First-principles data

Formula, Case, Functional, Remark, Electric quadrupole coupling constant C_Q of the O-17 nucleus [MHz]
reduced-density amorphous InGaZnO4 (ρ = 5.53 g cm⁻³), "O atom (bonded to 1 In, 1 Ga and 1 Zn; 3.62 Å from the defect) at an O vacancy (charge 0; the missing O was bonded to 2 In, 1 Ga and 1 Zn; nearest metals Zn at 1.5 Å, Ga at 1.6 Å, In at 2.3 Å, In at 2.6 Å and Zn at 3.8 Å)", HSE06 on r2SCAN geometries, such values missed their lab check; a learned potential made the glass, -4.10